DFT results

Compound; Symmetry; Case; Method; εzz (z normal to the (0001) plane) [%]
Al5Co2; P6_3/mmc, no. 194; under biaxial strain of -3% in the (0001) plane; r2SCAN meta-GGA; 1.642
KCaCO3F; P-6m2; -1% biaxial strain in the (0001) plane; r2SCAN meta-GGA; 0.476
In2SbBi; R3m; -1.6% biaxial strain in the (0001) plane; DFT (PBEsol); 1.153
Al2LaGe2; P-3m1, no. 164; under biaxial strain of -0.75% in the (0001) plane; DFT (PBEsol); 0.669
SnZrTe4; P-3m1, no. 164; under biaxial strain of -0.5% in the (0001) plane; r²SCAN+D3(BJ); 0.449
GaIn2ScN4; P3m1, no. 156; under biaxial strain of -1.2% in the (0001) plane; DFT (PBE); 0.890
IrRu; P-6m2, no. 187; under biaxial strain of -1% in the (0001) plane; DFT (PBEsol); 0.561
BiSbTe2; P3m1, no. 156; under biaxial strain of +1.2% in the (0001) plane; PBE+D3(BJ); -1.317